DFT results

r2SCAN with HSE06's shift run on amorphous tantalum bismuth hafnium oxide (Bi/(Ta+Bi+Hf) = 0.22, Hf/(Ta+Bi+Hf) = 0.21) (remark: a learned potential made the glass) finished: calculated Tauc gap energy ET = 4.325 eV, refractive index at a wavelength of 633 nm = 2.191
r2SCAN with HSE06's shift run on amorphous Si59Al41 oxynitride with 54% N (remark: a learned potential made the glass) finished: calculated Tauc gap energy ET = 5.032 eV, refractive index at a wavelength of 633 nm = 1.851
r2SCAN with HSE06's shift run on amorphous titanium barium niobium oxide (Ba/(Ti+Ba+Nb) = 0.24, Nb/(Ti+Ba+Nb) = 0.22) (remark: a learned potential made the glass) finished: calculated Tauc gap energy ET = 4.295 eV, refractive index at a wavelength of 633 nm = 2.137
r2SCAN with HSE06's shift run on amorphous Hf92Te8 oxide (remark: a learned potential made the glass) finished: calculated Tauc gap energy ET = 4.492 eV, refractive index at a wavelength of 633 nm = 2.110
r2SCAN with HSE06's shift run on amorphous hafnium strontium niobium oxide (Sr/(Hf+Sr+Nb) = 0.25, Nb/(Hf+Sr+Nb) = 0.21) (remark: a learned potential made the glass) finished: calculated Tauc gap energy ET = 4.748 eV, refractive index at a wavelength of 633 nm = 1.991
r2SCAN with HSE06's shift run on amorphous Ge-Se-Te-Sb (23 at.% Se, 23 at.% Te and 21 at.% Sb, balance Ge) (remark: a learned potential made the glass; this method failed a lab check: Tauc gap, between like materials) finished: calculated Tauc gap energy ET = 0.538 eV
r2SCAN with HSE06's shift run on amorphous Sn52Zn35W13 oxide (remark: a learned potential made the glass) finished: calculated Tauc gap energy ET = 3.171 eV, refractive index at a wavelength of 633 nm = 2.082
r2SCAN with HSE06's shift run on amorphous aluminum yttrium hafnium zirconium oxide (Y/(Al+Y+Hf+Zr) = 0.24, Hf/(Al+Y+Hf+Zr) = 0.18, Zr/(Al+Y+Hf+Zr) = 0.09) (remark: a learned potential made the glass) finished: calculated Tauc gap energy ET = 5.679 eV, refractive index at a wavelength of 633 nm = 1.882
r2SCAN with HSE06's shift run on amorphous Se-Te-Ge (36 at.% Te and 13 at.% Ge, balance Se) (remark: a learned potential made the glass; this method failed a lab check: Tauc gap, between like materials) finished: calculated Tauc gap energy ET = 1.044 eV
r2SCAN with HSE06's shift run on amorphous Se-Ge-In (21 at.% Ge and 5 at.% In, balance Se) (remark: a learned potential made the glass; this method failed a lab check: Tauc gap, between like materials) finished: calculated Tauc gap energy ET = 1.649 eV
r2SCAN with HSE06's shift run on amorphous Hf66Ba18Al16 oxide (remark: a learned potential made the glass) finished: calculated Tauc gap energy ET = 5.549 eV, refractive index at a wavelength of 633 nm = 1.961
r2SCAN with HSE06's shift run on amorphous Al93Sr7 oxynitride with 30% N (remark: a learned potential made the glass) finished: calculated Tauc gap energy ET = 4.436 eV, refractive index at a wavelength of 633 nm = 1.820